Computed values

r2SCAN gives Cs3AuTe in P6_3/mmc an electron effective mass of 0.59 m_e. r2SCAN gives ordered Mg0.2Zn0.8O in C2/m (ε_[001] = +0.75%, uniaxial) an electron effective mass of 0.24 m_e. PBE gives Ga2ScAlO6 in R3 an electron effective mass of 0.36 m_e. r2SCAN+rVV10 predicts that ordered Cd0.4Zn0.6S0.8Se0.2 in R3m (under 1.5 GPa pressure) has an electron effective mass of 0.17 m_e. GLLB-SC gives ordered NaBr0.75Cl0.25 in Pm-3m an electron effective mass of 0.39 m_e. r2SCAN+rVV10 predicts that SnSc2Te4 in R-3m (same cell size and shape as GeSc2Te4) (remark: doubtful: the gap is so narrow that the bands may be inverted) has an electron effective mass of 0.84 m_e. optB88-vdW predicts that ordered BaZr0.5Ti0.5O3 in P4/mmm has an electron effective mass of 0.66 m_e. PBEsol predicts that GaAl2N3 in C222 (remark: doubtful) has an electron effective mass of 0.31 m_e.